Simulation summary

When MnGaSi [P4/nmm] is calculated with r2SCAN meta-GGA, the density is 6.02 g/cm^3, the cohesive energy (E_coh) is 3.75 eV/atom and the electronic density of states at the Fermi level N(EF) is 0.311 per eV per atom.
When FeRuO4 [Cmmm] is calculated with r2SCAN+U, the density is 5.82 g/cm^3, the energy relative to competing phases is -12 meV per atom and the electronic density of states at the Fermi level N(EF) is 0.13 per eV per atom.
When Be11CP6 [R3] is calculated with r2SCAN+rVV10, the density is 2.31 g/cm^3, the energy relative to competing phases is 55 meV per atom and the cohesive energy (E_coh) is 4.25 eV/atom.
We ran r2SCAN meta-GGA on LuSbO3 [Pnma] and found that its density is 8.11 g/cm^3, its energy relative to competing phases is 146 meV per atom and its cohesive energy (E_coh) is 5.61 eV/atom.